DFT results

| formula | symmetry | system | theory | remark | heat of formation [eV/atom] |
|---|---|---|---|---|---|
| AgRuRh2Co2 | Pmm2 | 1 + 1 superlattice | PET-OMat-S (machine-learned potential) | - | 0.25 |
| CoPdMnNi | R-3m | 2 + 2 superlattice | r²SCAN | doubtful | -0.01 |
| RbCs2Cu3P2 | R-3m | - | r²SCAN | - | -0.36 |
| Ag2PbSe3 | Cmc21 | - | MACE-MPA-0 (machine-learned potential) | - | -0.15 |
| HfZrZnN | Amm2 | 1 + 1 superlattice | PET-OMat-S (machine-learned potential) | - | -1.08 |
| ordered Mg0.5Cd0.5At2 | No. 82 | 1 + 1 superlattice | GGA-PBEsol | - | -0.76 |
| YNi4In | No. 216 | - | PET-OMat-S (machine-learned potential) | - | -0.39 |
| LaCuZn2Ge | No. 44 | - | AM05 | doubtful: it includes the strain energy of another functional's geometry | -0.39 |
| MnPd2Pt2Ni3 | No. 107 | 1 + 1 superlattice | vdW-DF2 | doubtful: it includes the strain energy of another functional's geometry | 0.03 |
| Ag2SnP2 | P-3m1 | - | r²SCAN | - | 0.15 |
| CrFeIr2 | P2/m | 2 + 2 superlattice | GGA-PBEsol | - | -0.17 |
| inverse Heusler Fe2NiGa | - | - | PET-OMat-S (machine-learned potential) | - | -0.17 |
| Ru2CuAl3 | No. 65 | - | PET-OMat-S (machine-learned potential) | - | -0.61 |
| Sc2NiPd | No. 123 | 3 + 3 superlattice | OFR2 | doubtful: it includes the strain energy of another functional's geometry | -0.68 |
| CaPbP2 | No. 122 | - | rSCAN | - | -0.37 |
| Sr2CdSi | No. 38 | - | WC | doubtful: it includes the strain energy of another functional's geometry | -0.40 |